In3GaP4 (space group Pmm2) | PBEsol | lowest zone-center optical phonon frequency (negative if imaginary): 61.38 cm-1 | average κ_L at 300 K: 36.74 W m-1 K-1 | average κ_L at 300 K (isotopically pure): 37.30 W m-1 K-1
K2HfTeO6 (space group Fm-3m), -1.2% [001] uniaxial strain | PBEsol | lowest zone-center optical phonon frequency (negative if imaginary): 119.7 cm-1 | mean high-frequency relative permittivity: 4.220 | orientationally averaged refractive index in the long-wavelength limit: 2.054 | birefringence n_∥ − n_⊥ relative to the optic axis: -0.006
LaYPt2 (space group Amm2), (001) biaxial strain, ε = +0.8% | r2SCAN | lowest zone-center optical phonon frequency (negative if imaginary): 64.44 cm-1
B2 cobalt monosilicide, under uniaxial strain of +1% in the [001] direction, other dimensions fixed | HSE06 | lowest zone-center optical phonon frequency (negative if imaginary): 268.3 cm-1
ScSi2NbO8 (space group I-4m2) | r2SCAN | lowest zone-center optical phonon frequency (negative if imaginary): 137.7 cm-1 | average κ_L at 300 K: 15.91 W m-1 K-1 | basal-plane (⊥ c) lattice thermal conductivity at T = 300 K: 15.14 W m-1 K-1 | lattice contribution to the c-axis thermal conductivity at 300 K: 17.45 W m-1 K-1 | average κ_L at 300 K (isotopically pure): 15.95 W m-1 K-1
MoP (space group P-6m2), +3% biaxial strain in the (11-20) plane, other dimensions held | PET-OMat-S (machine-learned potential) | lowest zone-center optical phonon frequency (negative if imaginary): 309.1 cm-1
gallia (space group Pbcn), +2% biaxial strain parallel to (100), zero out-of-plane strain | r2SCAN | lowest zone-center optical phonon frequency (negative if imaginary): 124.1 cm-1 | mean high-frequency relative permittivity: 4.344 | orientationally averaged refractive index in the long-wavelength limit: 2.084; vs experimental value: unstrained Ga2O3 (C2/m): refractive index = 1.93; unstrained Ga2O3 (β, C2/m): electronic permittivity = 3.6
ZnH2CdO2Cl2 (space group P3m1) | PBEsol | lowest zone-center optical phonon frequency (negative if imaginary): 22.22 cm-1 | mean high-frequency relative permittivity: 3.724 | orientationally averaged refractive index in the long-wavelength limit: 1.930 | birefringence n_∥ − n_⊥ relative to the optic axis: -0.101
GaNbO4 (space group F-43m) | r2SCAN | lowest zone-center optical phonon frequency (negative if imaginary): 12.41 cm-1 | mean high-frequency relative permittivity: 2.351 | orientationally averaged refractive index in the long-wavelength limit: 1.533 | birefringence n_∥ − n_⊥ relative to the optic axis: 0.000
tin tetrahydride (space group C2/c), pressurized to 1 GPa | rVV10 | lowest zone-center optical phonon frequency (negative if imaginary): 34.41 cm-1
Ta2V3 (space group Fmmm), pressurized to 8 GPa | PBEsol | lowest zone-center optical phonon frequency (negative if imaginary): 60.87 cm-1
TlLiCu2Br4 (space group I222) | PBEsol | lowest zone-center optical phonon frequency (negative if imaginary): 22.80 cm-1 | mean high-frequency relative permittivity: 4.604 | orientationally averaged refractive index in the long-wavelength limit: 2.146
Sr2CdO3 (space group I4/mmm), pressurized to 8 GPa | PBEsol (remark: doubtful) | lowest zone-center optical phonon frequency (negative if imaginary): 90.23 cm-1
D1a WNi4, -2.4% [110] uniaxial strain | PBEsol | lowest zone-center optical phonon frequency (negative if imaginary): 182.0 cm-1
CdYAsSe (space group R3m) | r2SCAN | lowest zone-center optical phonon frequency (negative if imaginary): 30.50 cm-1 | mean high-frequency relative permittivity: 6.560 | orientationally averaged refractive index in the long-wavelength limit: 2.561
AgAu2Al (space group P63/mmc) | PET-OMat-S (machine-learned potential) | lowest zone-center optical phonon frequency (negative if imaginary): -26.43 cm-1